DFT results

When Na2MnSnBr6 in R3 is calculated with r²SCAN+rVV10, the maximum site-projected spin moment is 4.588 μB.